Computed values

Task: estimate the r2SCAN+D3(BJ)-ATM result for the (11-20) surface of RhAl3S6 (R-3) (6.0 Å film).
Answer: surface energy 0.77 J/m2